Simulation summary

Sr₄Sb₂Te (I-42d, no. 122), (100) face | DFT-r2SCAN | E_surf 0.56 J m-2
B2 zirconium cobalt, (211) face | DFT-r2SCAN | E_surf 2.18 J m-2